Calculated properties

a neutral Se atom interacting with a neutral Ir atom in vacuum (lowest state found, head-on (180° c.m. scattering), c.m. energies) was studied in scalar-relativistic CCSD(T) (remark: not checked against measurements; lacks spin-orbit coupling, which matters here), where its distance of closest approach at 1 eV equals 1.746 angstrom, its distance of closest approach at 3 eV equals 1.689 angstrom, its distance of closest approach at 10 eV equals 1.564 angstrom, its distance of closest approach at 30 eV equals 1.388 angstrom and its distance of closest approach at 100 eV equals 1.153 angstrom. a neutral Zn atom interacting with a neutral Ta atom in vacuum (lowest state found, head-on (180° c.m. scattering), c.m. energies) was studied in scalar-relativistic PBE0 (remark: not checked against measurements), where its distance of closest approach at 300 eV equals 0.869 angstrom, its distance of closest approach at 1000 eV equals 0.653 angstrom and its distance of closest approach at 3000 eV equals 0.4783 angstrom. Within scalar-relativistic CCSD(T), a neutral H atom interacting with a neutral Sb atom in vacuum (lowest state found, head-on (180° c.m. scattering), c.m. energies) (remark: not checked against measurements) is found to have a distance of closest approach at 1000 eV of 0.204 angstrom and a distance of closest approach at 3000 eV of 0.109 angstrom. a neutral Ag atom interacting with a neutral Tl atom in vacuum (lowest state found, head-on (180° c.m. scattering), c.m. energies) was studied in scalar-relativistic r²SCAN (remark: not checked against measurements; lacks spin-orbit coupling, which matters here), where its distance of closest approach at 1 eV equals 2.079 angstrom, its distance of closest approach at 3 eV equals 1.972 angstrom, its distance of closest approach at 10 eV equals 1.779 angstrom, its distance of closest approach at 30 eV equals 1.552 angstrom and its distance of closest approach at 100 eV equals 1.274 angstrom.